- HfZr3S8 in P-43m: AM05 CBM effective mass 0.38 m_0
- AlTaO4 in Cmc21: DFT-r2SCAN calculated electronic band gap 3.84 eV
- Sc₃TaO₇ in Cmmm: MACE-MPA-0+D3(BJ) (machine-learned potential) incompressibility 179 GPa
- HgAl₃ in P-6m2: DFT (LDA) electronic density of states near the Fermi level (within about 0.2 eV) 0.349 states/eV per atom
- Sb₂Te₃ in R-3m, (0001) biaxial strain, ε = -3%: DFT (LDA) (remark: doubtful) total energy per atom referenced to zero strain 13.61 meV per atom
- BaAl₂HfO₆ in R32, with the lattice vectors of BaAl₂TiO₆: HSE03 calculated minimum direct energy gap 4.482 eV
- thortveitite-type Mg₂As₂O₇, +1% [100] uniaxial strain: HSE06@PBE calculated electronic band gap 4.92 eV
- MgNa₂SnSe₄ in C2/m: DFT-PBEsol calculated minimum direct energy gap 0.283 eV